Calculated properties

| formula | symmetry | case | functional | remark | maximum zone-center phonon frequency (no LO-TO splitting) [1/cm] |
|---|---|---|---|---|---|
| Zn$_{4}$SSe$_{2}$Te | Pmm2, no. 25 | +2.4% [100]/[010] shear strain | PBEsol | without LO-TO splitting | 286 |
| TiNbVW | F$\bar{4}$3m, no. 216 | P = 1.5 GPa | PBEsol | without LO-TO splitting | 245 |